Computed values

Formula, Case, Method, Remark, Lattice thermal conductivity at 300 K with defect scattering from force-constant changes only [W/(m·K)]
4H-SiC, "hafnium dopant on a carbon site, 4H polytype, hexagonal C site, charge state +2, Hf relaxed off-center, resembling a vacancy-interstitial pair, free-carrier scattering neglected, defect concentration 1×10²⁰ cm⁻³, directionally averaged", PBEsol (partly with r2SCAN force constants) + T-matrix and Boltzmann transport, "the same calculation in r2SCAN missed its lab check on dopants that give free carriers; the defect's scattering is probably a little low; from a small supercell, whose images affect the defect strongly", 164